| Crystal | Functional | Remark | Common logarithm of the high-pressure limiting rate coefficient in cm³ molecule⁻¹ s⁻¹ at 100 °C | Common logarithm of the high-pressure limiting rate coefficient in cm³ molecule⁻¹ s⁻¹ at 200 °C | Common logarithm of the high-pressure limiting rate coefficient in cm³ molecule⁻¹ s⁻¹ at 300 °C | Common logarithm of the high-pressure limiting rate coefficient in cm³ molecule⁻¹ s⁻¹ at 400 °C |
|---|---|---|---|---|---|---|
| gas-phase protolysis Ti(CH3)2Cp2 + HI → Ti(CH3)2CpI + CpH | transition-state theory with Eckart tunneling on PW6B95-D3(BJ)//ωB97X-D3(BJ) | the same calculation in ωB97M-V missed its lab check on rates | -28.6 | -25.4 | -23.3 | -21.8 |
| the gas-phase silylation CoCl2 + SiHCl3 → Co(SiCl3)Cl + HCl | transition-state theory with Eckart tunneling on PW6B95-D3(BJ)//ωB97X-D3(BJ) | not checked against measurements | -29.6 | -26.1 | -23.8 | -22.1 |